According to r2SCAN+rVV10, TlPdAuCl6 (Cm) has a calculated lowest direct bandgap of 0.58 eV and a calculated E_gap with SO coupling of 0.56 eV.